DFT results

## adsorbate-free Ir(111) surface, ordered monolayer of the alkyne C6H10 (R-C≡CH → RCC* + ½ H2, R = butyl), grafting density 3.93 molecules/nm², 1 per simulation cell
BEEF-vdW on rev-vdW-DF2 geometries results
remark: not checked against measurements
φ (uncoated substrate): 5.72 eV